First-principles data

When the CN adlayer on the Al-terminated RuAl(100) surface (A = 1.07 nm²) is calculated with RPBE//rev-vdW-DF2 (remark: not checked against measurements; the surface itself rearranges; may be far too high, as forms that rebuild the surface were set aside), the mean formation energy per adsorbate at 10.2 per nm², referenced to CH<sub>4</sub>(g), NH<sub>3</sub>(g) and H<sub>2</sub>(g) is 2.99 eV. When the Si-terminated IrSi(011) surface with adsorbed Cl atoms (lattice axes b < a < c) (A = 1.57 nm²) is calculated with optB88-vdW//rev-vdW-DF2 (remark: not checked against measurements), the ΔE<sub>f</sub> per adsorbate at 10.2 nm^-2 vs. Cl<sub>2</sub>(g), mean is -1.79 eV. When an adlayer of C2H5 on Al-terminated θ-CuAl2(001) (1.46 nm² cell) is calculated with rev-vdW-DF2 (remark: not checked against measurements; the surface itself rearranges), the integral formation energy per adsorbate at 10.3 nm⁻², CH<sub>4</sub>(g)/H<sub>2</sub>(g) references is 1.82 eV. We ran rev-vdW-DF2 on the Si-terminated PtSi(011) surface with adsorbed N atoms (lattice axes b < a < c) (A = 1.58 nm²) (remark: not checked against measurements; the surface itself rearranges; may be far too high, as forms that rebuild the surface were set aside) and found that its ΔE<sub>f</sub> per adsorbate at 0.6 nm^-2 vs. N<sub>2</sub>(g), mean is 0.70 eV. We ran RPBE//rev-vdW-DF2 on surface-bound SiH<sub>3</sub> on the Si-terminated (112) plane of tetragonal-phase WSi<sub>2</sub> (A = 1.24 nm²) (remark: not checked against measurements; at best metastable in rev-vdW-DF2) and found that its integral formation energy per adsorbate at 0.8 nm⁻², SiH<sub>4</sub>(g)/H<sub>2</sub>(g) references is -0.55 eV. When Al<sub>3</sub>Sc(111) slab with Al/Sc termination and a CH<sub>3</sub>CH(CH<sub>2</sub>)CH<sub>3</sub> adsorbate layer (A = 1.16 nm²) is calculated with optB88-vdW//rev-vdW-DF2 (remark: not checked against measurements; the surface itself rearranges; a forced packing, past saturation), the integral formation energy per adsorbate at 6.0 nm⁻², CH<sub>4</sub>(g)/H<sub>2</sub>(g) references is 2.87 eV. When an adlayer of CH3C on Co/Si-terminated CoSi2(110) (1.21 nm² cell) is calculated with r²SCAN+rVV10//rev-vdW-DF2 (remark: not checked against measurements; the surface itself rearranges; lies above a mixture of thinner and denser layers in rev-vdW-DF2; may be too high, as it was run without spin), the integral formation energy per adsorbate at 9.1 nm⁻², CH<sub>4</sub>(g)/H<sub>2</sub>(g) references is 2.27 eV. When an adlayer of atomic B on Ru(10-11) (0.93 nm² cell) is calculated with RPBE//rev-vdW-DF2, the integral formation energy per adsorbate at 1.1 nm⁻², BH<sub>3</sub>(g)/H<sub>2</sub>(g) references is -1.93 eV, the integral formation energy per adsorbate at 4.3 nm⁻², BH<sub>3</sub>(g)/H<sub>2</sub>(g) references is -1.73 eV, the integral formation energy per adsorbate at 7.6 nm⁻², BH<sub>3</sub>(g)/H<sub>2</sub>(g) references is -1.52 eV, the integral formation energy per adsorbate at 11.9 nm⁻², BH<sub>3</sub>(g)/H<sub>2</sub>(g) references is -1.32 eV, the integral formation energy per adsorbate at 15.1 nm⁻², BH<sub>3</sub>(g)/H<sub>2</sub>(g) references is -1.24 eV and the integral formation energy per adsorbate at 17.3 nm⁻², BH<sub>3</sub>(g)/H<sub>2</sub>(g) references is -1.21 eV. We ran optB88-vdW//rev-vdW-DF2 on adsorbed NH on the (111) surface of copper (A = 0.9 nm²) (remark: the surface itself rearranges; at best metastable in rev-vdW-DF2; may be far too high, as forms that rebuild the surface were set aside) and found that its integral formation energy per adsorbate at 10.0 nm⁻², NH<sub>3</sub>(g)/H<sub>2</sub>(g) references is 1.15 eV and its integral formation energy per adsorbate at 11.1 nm⁻², NH<sub>3</sub>(g)/H<sub>2</sub>(g) references is 1.27 eV. When an overlayer of (CH<sub>3</sub>)<sub>3</sub>CN on the Si-terminated hexagonal MoSi<sub>2</sub>(10-11) surface (A = 1.78 nm²) is calculated with r²SCAN+rVV10//rev-vdW-DF2 (remark: not checked against measurements; the surface itself rearranges; at best metastable in rev-vdW-DF2; may be far too high, as forms that rebuild the surface were set aside), the mean formation energy per adsorbate at 5.1 per nm², referenced to CH<sub>4</sub>(g), NH<sub>3</sub>(g) and H<sub>2</sub>(g) is 3.52 eV. We ran RPBE//rev-vdW-DF2 on a layer of adsorbed CHC on Si-terminated TiSi(210) (lattice parameters b < c < a) (A = 0.97 nm²) (remark: not checked against measurements) and found that its integral formation energy per adsorbate at 1.0 nm⁻², CH<sub>4</sub>(g)/H<sub>2</sub>(g) references is 3.53 eV, its integral formation energy per adsorbate at 2.1 nm⁻², CH<sub>4</sub>(g)/H<sub>2</sub>(g) references is 3.53 eV, its integral formation energy per adsorbate at 3.1 nm⁻², CH<sub>4</sub>(g)/H<sub>2</sub>(g) references is 3.54 eV and its integral formation energy per adsorbate at 4.1 nm⁻², CH<sub>4</sub>(g)/H<sub>2</sub>(g) references is 3.55 eV. When the SiF adlayer on the Si-terminated Mo<sub>5</sub>Si<sub>3</sub>(110) surface (A = 1.01 nm²) is calculated with RPBE//rev-vdW-DF2 (remark: not checked against measurements), the mean formation energy per adsorbate at 1.0 per nm², referenced to HF(g), SiH<sub>4</sub>(g) and H<sub>2</sub>(g) is -1.20 eV, the mean formation energy per adsorbate at 4.0 per nm², referenced to HF(g), SiH<sub>4</sub>(g) and H<sub>2</sub>(g) is -1.14 eV, the mean formation energy per adsorbate at 8.0 per nm², referenced to HF(g), SiH<sub>4</sub>(g) and H<sub>2</sub>(g) is -1.03 eV, the mean formation energy per adsorbate at 9.9 per nm², referenced to HF(g), SiH<sub>4</sub>(g) and H<sub>2</sub>(g) is -0.90 eV and the mean formation energy per adsorbate at 11.9 per nm², referenced to HF(g), SiH<sub>4</sub>(g) and H<sub>2</sub>(g) is -0.66 eV. We ran r²SCAN+rVV10//rev-vdW-DF2 on adsorbed F atoms on the Ru/Si-terminated RuSi(110) facet, CsCl prototype (A = 0.97 nm²) (remark: not checked against measurements; may be too high, as it was run without spin) and found that its ΔE<sub>f</sub> per adsorbate at 1.0 nm^-2 vs. F<sub>2</sub>(g), mean is -3.65 eV, its ΔE<sub>f</sub> per adsorbate at 4.1 nm^-2 vs. F<sub>2</sub>(g), mean is -3.57 eV, its ΔE<sub>f</sub> per adsorbate at 6.2 nm^-2 vs. F<sub>2</sub>(g), mean is -3.55 eV and its ΔE<sub>f</sub> per adsorbate at 8.2 nm^-2 vs. F<sub>2</sub>(g), mean is -3.52 eV. When an adlayer of TiCp on N/Ti-terminated TiN(100) (A = 1.34 nm²) is calculated with r²SCAN+rVV10//rev-vdW-DF2 (remark: not checked against measurements; may include the slab's own magnetism), the adsorbate formation energy averaged over the layer, 3.7 nm⁻², with chemical potentials set by Ti(s), CH<sub>4</sub>(g) and H<sub>2</sub>(g) is 5.00 eV. We ran rev-vdW-DF2 on atomic iodine on Al-terminated gamma-TiAl(110) (A = 1.37 nm²) (remark: not checked against measurements; may be far too high, as forms that rebuild the surface were set aside) and found that its ΔE<sub>f</sub> per adsorbate at 8.8 nm^-2 vs. I2(g), mean is -1.22 eV. We ran r²SCAN+rVV10//rev-vdW-DF2 on atomic Si adsorbed on Si/Ti-terminated Ti<sub>5</sub>Si<sub>3</sub>(0001) (A = 1.44 nm²) (remark: not checked against measurements; at best metastable in rev-vdW-DF2; run without spin, with rev-vdW-DF2's change with spin added; the program warned about an electronic state) and found that its integral formation energy per adsorbate at 19.4 nm⁻², SiH<sub>4</sub>(g)/H<sub>2</sub>(g) references is -0.07 eV. When adsorbed BH on the (110) surface of molybdenum (A = 1.12 nm²) is calculated with optB88-vdW//rev-vdW-DF2, the integral formation energy per adsorbate at 0.9 nm⁻², BH<sub>3</sub>(g)/H<sub>2</sub>(g) references is -1.51 eV, the integral formation energy per adsorbate at 5.3 nm⁻², BH<sub>3</sub>(g)/H<sub>2</sub>(g) references is -1.85 eV, the integral formation energy per adsorbate at 8.0 nm⁻², BH<sub>3</sub>(g)/H<sub>2</sub>(g) references is -1.81 eV, the integral formation energy per adsorbate at 10.7 nm⁻², BH<sub>3</sub>(g)/H<sub>2</sub>(g) references is -1.78 eV, the integral formation energy per adsorbate at 14.3 nm⁻², BH<sub>3</sub>(g)/H<sub>2</sub>(g) references is -1.73 eV and the integral formation energy per adsorbate at 16.9 nm⁻², BH<sub>3</sub>(g)/H<sub>2</sub>(g) references is -1.58 eV. We ran optB88-vdW//rev-vdW-DF2 on the (CH<sub>3</sub>)<sub>3</sub>CN-covered N-terminated ε-TaN(10-11) surface (A = 1.12 nm²) (remark: not checked against measurements) and found that its mean formation energy per adsorbate at 0.9 per nm², referenced to CH<sub>4</sub>(g), NH<sub>3</sub>(g) and H<sub>2</sub>(g) is 0.38 eV, its mean formation energy per adsorbate at 1.8 per nm², referenced to CH<sub>4</sub>(g), NH<sub>3</sub>(g) and H<sub>2</sub>(g) is 0.39 eV, its mean formation energy per adsorbate at 2.7 per nm², referenced to CH<sub>4</sub>(g), NH<sub>3</sub>(g) and H<sub>2</sub>(g) is 0.51 eV and its mean formation energy per adsorbate at 3.6 per nm², referenced to CH<sub>4</sub>(g), NH<sub>3</sub>(g) and H<sub>2</sub>(g) is 0.58 eV. We ran rev-vdW-DF2 on a layer of atomically adsorbed phosphorus on the (010) face of NiSi terminated by Ni and Si (indexed with b < a < c) (A = 1.16 nm²) (remark: not checked against measurements; at best metastable in rev-vdW-DF2) and found that its integral formation energy per adsorbate at 15.6 nm⁻², PH<sub>3</sub>(g)/H<sub>2</sub>(g) references is -0.56 eV. When the OH adlayer on the Si-terminated NbSi<sub>2</sub>(10-12) surface (A = 1.53 nm²) is calculated with rev-vdW-DF2 (remark: not checked against measurements; the surface itself rearranges), the integral formation energy per adsorbate at 7.8 nm⁻², H<sub>2</sub>O(g)/H<sub>2</sub>(g) references is -1.09 eV, the integral formation energy per adsorbate at 9.8 nm⁻², H<sub>2</sub>O(g)/H<sub>2</sub>(g) references is -1.09 eV, the integral formation energy per adsorbate at 11.7 nm⁻², H<sub>2</sub>O(g)/H<sub>2</sub>(g) references is -1.05 eV and the integral formation energy per adsorbate at 13.7 nm⁻², H<sub>2</sub>O(g)/H<sub>2</sub>(g) references is -1.04 eV. We ran optB88-vdW//rev-vdW-DF2 on an atomic carbon adsorbate layer on the Sc/Si-terminated ScSi(010) slab (bulk cell with c < a < b) (A = 1.16 nm²) (remark: not checked against measurements; lies above a mixture of thinner and denser layers in rev-vdW-DF2) and found that its integral formation energy per adsorbate at 3.4 nm⁻², CH<sub>4</sub>(g)/H<sub>2</sub>(g) references is 2.13 eV and its integral formation energy per adsorbate at 5.2 nm⁻², CH<sub>4</sub>(g)/H<sub>2</sub>(g) references is 2.11 eV. When a layer of atomic hydrogen adsorbed on silicon-terminated HfSi(210) (cell axes ordered b < c < a) (A = 1.07 nm²) is calculated with r²SCAN+rVV10//rev-vdW-DF2 (remark: not checked against measurements), the ΔE<sub>f</sub> per adsorbate at 0.9 nm^-2 vs. H<sub>2</sub>(g), mean is -0.27 eV, the ΔE<sub>f</sub> per adsorbate at 3.7 nm^-2 vs. H<sub>2</sub>(g), mean is -0.26 eV, the ΔE<sub>f</sub> per adsorbate at 5.6 nm^-2 vs. H<sub>2</sub>(g), mean is -0.26 eV, the ΔE<sub>f</sub> per adsorbate at 7.5 nm^-2 vs. H<sub>2</sub>(g), mean is -0.24 eV, the ΔE<sub>f</sub> per adsorbate at 13.1 nm^-2 vs. H<sub>2</sub>(g), mean is -0.20 eV and the ΔE<sub>f</sub> per adsorbate at 15.0 nm^-2 vs. H<sub>2</sub>(g), mean is -0.19 eV. When adsorbed layer of C atoms on Al/Co-terminated CoAl(110) (A = 0.91 nm²) is calculated with r²SCAN+rVV10//rev-vdW-DF2 (remark: not checked against measurements; the slab's lower magnetic state isn't used), the integral formation energy per adsorbate at 1.1 nm⁻², CH<sub>4</sub>(g)/H<sub>2</sub>(g) references is 1.50 eV, the integral formation energy per adsorbate at 4.4 nm⁻², CH<sub>4</sub>(g)/H<sub>2</sub>(g) references is 1.66 eV, the integral formation energy per adsorbate at 5.5 nm⁻², CH<sub>4</sub>(g)/H<sub>2</sub>(g) references is 1.96 eV and the integral formation energy per adsorbate at 6.6 nm⁻², CH<sub>4</sub>(g)/H<sub>2</sub>(g) references is 2.17 eV. When an adlayer of TaCp on Al-terminated Al3Ta(110) (A = 1.86 nm²) is calculated with RPBE//rev-vdW-DF2 (remark: not checked against measurements; at best metastable in rev-vdW-DF2; a forced packing, past saturation), the adsorbate formation energy averaged over the layer, 4.8 nm⁻², with chemical potentials set by Ta(s), CH<sub>4</sub>(g) and H<sub>2</sub>(g) is 7.50 eV.